Simulation summary

We ran LAK on r2SCAN geometries on a Zn atom (bonded to 5 O; 3.81 Å from the defect) at interstitial H (charge +1; as a hydroxyl; nearest metals Zn at 2.5 Å, Zn at 2.5 Å, Zn at 2.6 Å, Zn at 2.7 Å and Ga at 3.2 Å) in amorphous oxide with a metal composition of In:Ga:Zn = 1:1:4 (remark: such values missed their lab check; a learned potential made the glass) and found that its zinc-67 quadrupolar coupling C_Q is 18.4 MHz.
When a Zn atom (bonded to 4 O; 3.79 Å from the defect) at an O vacancy holding one H (charge -1; as H on metal; the missing O was bonded to 2 In and 2 Zn; nearest metals Zn at 2.0 Å, In at 2.1 Å, In at 2.3 Å, Zn at 2.4 Å and Ga at 2.7 Å) in amorphous oxide with a metal composition of In:Ga:Zn = 2:1:2 is calculated with HSE06 on r2SCAN geometries (remark: such values missed their lab check; a learned potential made the glass; it may ionize in a larger cell; metals trap two of the electrons, and in HSE06 such forms are almost never as stable as charge +1), the zinc-67 quadrupolar coupling C_Q is 14.9 MHz.
We ran LAK on r2SCAN geometries on a Zn atom (bonded to 4 O at 1.94 to 2.07 Å) in amorphous oxide with a metal composition of In:Ga:Zn = 5:1:6 (defect-free, quenched sample 4) (remark: such values missed their lab check; a learned potential made the glass) and found that its zinc-67 quadrupolar coupling C_Q is -24.1 MHz.
When a Zn atom (bonded to 4 O; 3.29 Å from the defect) at an O vacancy (charge +2; the missing O was bonded to 1 In and 3 Zn; nearest metals In at 2.0 Å, Zn at 2.0 Å, Zn at 2.3 Å, Zn at 3.1 Å and Zn at 3.2 Å) in amorphous InGaZnO4 of low density (4.75 g/cm³) is calculated with LAK on r2SCAN geometries (remark: such values missed their lab check; a learned potential made the glass), the zinc-67 quadrupolar coupling C_Q is -22.3 MHz.
When a Zn atom (bonded to 4 O; 3.84 Å from the defect) at an O vacancy holding one H (charge -1; as H on metal; the missing O was bonded to 4 Zn; nearest metals Zn at 1.3 Å, Zn at 1.7 Å, Zn at 1.7 Å, Zn at 2.8 Å and In at 3.3 Å) in a-In-Zn-O (cation ratio In:Zn = 1:3) is calculated with LAK on r2SCAN geometries (remark: such values missed their lab check; a learned potential made the glass; it may ionize in a larger cell; metals trap two of the electrons, and in HSE06 such forms are almost never as stable as charge +1; includes a lasting rearrangement of the glass), the zinc-67 quadrupolar coupling C_Q is -24.0 MHz.
When a Zn atom (bonded to 4 O at 1.95 to 2.08 Å) in a-Ga-Zn-O (cation ratio Ga:Zn = 1:5) (defect-free, quenched sample 2) is calculated with r2SCAN with semicore states (remark: such values missed their lab check; a learned potential made the glass), the zinc-67 quadrupolar coupling C_Q is 21.3 MHz.
We ran LAK on r2SCAN geometries on a Zn atom (bonded to 5 O; to 6 O without the defect; 2.04 Å from the defect) at an O vacancy (charge 0; the missing O was bonded to 1 Ga and 3 Zn; nearest metals Zn at 1.4 Å, Ga at 1.6 Å, Zn at 2.0 Å, Zn at 2.0 Å and Ga at 3.1 Å) in amorphous oxide with a metal composition of In:Ga:Zn = 1:3:2 (remark: such values missed their lab check; a learned potential made the glass; the sign means little, as η is near 1) and found that its zinc-67 quadrupolar coupling C_Q is 12.8 MHz.
We ran r2SCAN on a Zn atom (bonded to 4 O; 3.73 Å from the defect) at an O vacancy holding one H (charge -1; as H on metal; the missing O was bonded to 1 In and 2 Zn; nearest metals Zn at 1.8 Å, Zn at 2.0 Å, In at 2.2 Å, In at 3.2 Å and Zn at 3.3 Å) in a-In-Zn-O (cation ratio In:Zn = 1:2) (remark: such values missed their lab check; a learned potential made the glass; it may ionize in a larger cell; metals trap two of the electrons, and in HSE06 such forms are almost never as stable as charge +1) and found that its zinc-67 quadrupolar coupling C_Q is 30.8 MHz and its asymmetry parameter of the nuclear quadrupole interaction is 0.76.
We ran r2SCAN on a Zn atom (bonded to 4 O; 3.74 Å from the defect) at an O vacancy holding one H (charge -1; as H on metal; the missing O was bonded to 2 Ga and 2 Zn; nearest metals Ga at 1.8 Å, Ga at 2.2 Å, Zn at 2.4 Å, Zn at 2.6 Å and Zn at 2.9 Å) in amorphous oxide with a metal composition of In:Ga:Zn = 1:3:6 (remark: such values missed their lab check; a learned potential made the glass; metals trap two of the electrons, and in HSE06 such forms are almost never as stable as charge +1) and found that its zinc-67 quadrupolar coupling C_Q is -25.6 MHz and its asymmetry parameter of the nuclear quadrupole interaction is 0.72.
When a Zn atom (bonded to 4 O; 2.38 Å from the defect) at interstitial H (charge -1; as a hydroxyl; nearest metals Ga at 2.3 Å, Zn at 2.4 Å, Zn at 2.5 Å, Zn at 2.5 Å and In at 3.1 Å) in amorphous oxide with a metal composition of In:Ga:Zn = 1:1:2 is calculated with r2SCAN (remark: such values missed their lab check; a learned potential made the glass; it may ionize in a larger cell; metals trap two of the electrons, and in HSE06 such forms are almost never as stable as charge +1), the zinc-67 quadrupolar coupling C_Q is -18.4 MHz and the asymmetry parameter of the nuclear quadrupole interaction is 0.24.
When a Zn atom (bonded to 4 O; 2.71 Å from the defect) at interstitial H (charge -1; as H on metal; nearest metals Ga at 1.7 Å, In at 1.8 Å, Zn at 2.7 Å, In at 3.2 Å and In at 3.3 Å) in amorphous oxide with a metal composition of In:Ga:Zn = 3:1:1 is calculated with HSE06 on r2SCAN geometries (remark: such values missed their lab check; a learned potential made the glass; usually not the lowest form at this charge; the sign means little, as η is near 1), the zinc-67 quadrupolar coupling C_Q is 17.7 MHz.
We ran r2SCAN on a Zn atom (bonded to 4 O; 3.86 Å from the defect) at an O vacancy holding two H (charge 0; as two H on metals; the missing O was bonded to 3 In; nearest metals In at 1.9 Å, In at 2.2 Å, In at 2.3 Å, Zn at 2.9 Å and Zn at 3.2 Å) in amorphous oxide with a metal composition of In:Ga:Zn = 4:2:3 (remark: such values missed their lab check; a learned potential made the glass) and found that its zinc-67 quadrupolar coupling C_Q is -29.3 MHz and its asymmetry parameter of the nuclear quadrupole interaction is 0.38.
When a Zn atom (bonded to 4 O; 2.42 Å from the defect) at interstitial H (charge +1; as a hydroxyl; nearest metals Zn at 2.4 Å, In at 2.7 Å, In at 2.7 Å, Zn at 2.8 Å and In at 2.9 Å) in a-In-Zn-O (cation ratio In:Zn = 2:1) is calculated with LAK on r2SCAN geometries (remark: such values missed their lab check; a learned potential made the glass; includes a lasting rearrangement of the glass; the sign means little, as η is near 1), the zinc-67 quadrupolar coupling C_Q is 21.4 MHz.
We ran HSE06 on r2SCAN geometries on a Zn atom (bonded to 4 O; 2.73 Å from the defect) at interstitial H (charge -1; as a hydroxyl; nearest metals Zn at 2.6 Å, Zn at 2.6 Å, Zn at 2.6 Å, Zn at 2.7 Å and Zn at 2.7 Å) in a-Ga-Zn-O (cation ratio Ga:Zn = 2:1) (remark: such values missed their lab check; a learned potential made the glass; metals trap two of the electrons, and in HSE06 such forms are almost never as stable as charge +1; includes a lasting rearrangement of the glass) and found that its zinc-67 quadrupolar coupling C_Q is 30.7 MHz.
When a Zn atom (bonded to 4 O; 3.70 Å from the defect) at an O vacancy (charge +2; the missing O was bonded to 1 In, 1 Ga and 2 Zn; nearest metals Ga at 1.9 Å, In at 2.4 Å, Zn at 2.4 Å, Zn at 2.9 Å and Zn at 3.0 Å) in amorphous oxide with a metal composition of In:Ga:Zn = 3:1:2 is calculated with HSE06 on r2SCAN geometries (remark: such values missed their lab check; a learned potential made the glass; includes a lasting rearrangement of the glass), the zinc-67 quadrupolar coupling C_Q is 17.2 MHz.